DFT results

With r²SCAN, we obtain for YAl₂Si₂ (space group P-3m1, No. 164) (uniaxial strain ∥ [1-100]: +1.2%) a mean transverse strain of -0.330 %.
Calculations on Ge2Si3 (space group R-3m) (+1.5% biaxial strain in the (11-20) plane) with GGA-PBE yield an energy relative to the unstrained cell of 5.163 meV/atom and a mean in-plane stress, positive in tension of 2.571 GPa.